First-principles data

DFT-PBEsol run on PtGeS(100) in Pca21, #29, 11.7 Å film finished: average nearest-neighbor distance = 2.337 Å, slab thickness between the outermost nuclei = 10.23 Å, shortest nearest-neighbor distance = 2.311 Å
r2SCAN+D3(BJ) run on InGa5Te4S2 in Cm, #8, two-dimensional crystal, 1 layer finished: average nearest-neighbor distance = 2.485 Å, thickness between the outermost atoms = 5.697 Å, unit-cell edge length a = 3.972 Å, lattice parameter b = 22.74 Å
DFT-r2SCAN run on NbW2Mo(110) in F-43m, #216, 6.7 Å film finished: average nearest-neighbor distance = 2.699 Å, slab thickness between the outermost nuclei = 4.568 Å, shortest nearest-neighbor distance = 2.663 Å
DFT-r2SCAN run on NiS2(100) in Pnnm, #58, 13.6 Å film finished: average nearest-neighbor distance = 2.128 Å, slab thickness between the outermost nuclei = 12.95 Å, shortest nearest-neighbor distance = 2.034 Å
DFT-r2SCAN run on Mg2LaZn2Sn2(11-20) in R-3m, #166, 9.4 Å film finished: average nearest-neighbor distance = 2.827 Å, slab thickness between the outermost nuclei = 7.597 Å, shortest nearest-neighbor distance = 2.635 Å
DFT-PBEsol run on Fe2PtNi(11-20) in R-3m, #166, 7.8 Å film finished: average nearest-neighbor distance = 2.436 Å, slab thickness between the outermost nuclei = 6.729 Å, shortest nearest-neighbor distance = 2.337 Å
DFT-r2SCAN run on Pd6Zn2B in Fm-3m, (111) surface, 13.7 Å film finished: average nearest-neighbor distance = 2.196 Å, slab thickness between the outermost nuclei = 11.48 Å, shortest nearest-neighbor distance = 2.026 Å
DFT-r2SCAN run on HfNi4P2(001) in P42/mnm, #136, 3.5 Å film finished: average nearest-neighbor distance = 2.261 Å, slab thickness between the outermost nuclei = 2.117 Å, shortest nearest-neighbor distance = 2.205 Å